- α-cristobalite SiO₂(101) surface with 4.9 single silanol groups per nm², band of the skeletal bend at N bonded to two C and Mo (mixed with the skeletal bend at Mo bonded to three N and O; torsion of CH3 bonded to N; one mode per cell) at the reacting site after the step O-H* + Mo(NMe2)4 → O-Mo(NMe2)3* + HNMe2, 1.6 nm² cell: r2SCAN+rVV10 (remark: not checked against measurements; the product may have lower forms; less sure, as it couples to atoms that were held) infrared intensity (per cell, field normal to the surface) 3.3 km/mol